Calculated properties

orthorhombic WMo2VSe8 (Pmm2, orthorhombic), neutral antisite W on the Se sublattice (W(Se)) (next to 2 Mo and 1 V), 24-atom host supercell by hybrid DFT (HSE06) -> density of states within about 0.4 eV of the Fermi level 0.020 states/eV per atom
rhombohedral In2S2Se (R-3m, rhombohedral), two-dimensional crystal, 1-layer slab by HSE06+D3 -> computed smallest direct gap 1.688 eV, hole mass (harmonic mean over directions) 0.588 m_e